r2SCAN+D3(BJ)+SOC predicts that Rh3Cu3S8 (R-3m) has a density of electronic states g(E) within roughly 0.4 eV on either side of the Fermi level of 0.625 states/eV per atom. r2SCAN predicts that silicon on the phosphorus site in NbBaP2O8 (P-3m1) (25% Si) has a density of electronic states g(E) within roughly 0.4 eV on either side of the Fermi level of 0.296 states/eV per atom. PBEsol gives a neutral Mg interstitial in Mg3TiTa3N8 (R-3m) (30-atom cell) a density of electronic states g(E) within roughly 0.4 eV on either side of the Fermi level of 0.243 states/eV per atom. r2SCAN+SOC predicts that InPd5Sc6 (C2/m) has a density of electronic states g(E) within roughly 0.4 eV on either side of the Fermi level of 0.652 states/eV per atom. HSE06 predicts that a neutral Au vacancy in AuAg7 (Fm-3m) (32-atom cell) (remark: doubtful) has a density of electronic states g(E) within roughly 0.4 eV on either side of the Fermi level of 0.226 states/eV per atom. HSE06 predicts that aluminum on the antimony site in Sn3Sc10Sb3 (P31m) (1 in 9) has a density of electronic states g(E) within roughly 0.4 eV on either side of the Fermi level of 0.525 states/eV per atom. PBEsol gives zinc on the manganese site in Cu4Au3Mn (Pmma) (1 in 4) a density of electronic states g(E) within roughly 0.4 eV on either side of the Fermi level of 0.368 states/eV per atom, a spin polarization near EF of -19.17 %, a net μ_spin per cell of 11.95 Bohr magnetons and a maximum site-projected spin moment of 3.799 Bohr magnetons. optB88-vdW gives Sc2NS (P63/mmc) a density of electronic states g(E) within roughly 0.4 eV on either side of the Fermi level of 0.371 states/eV per atom.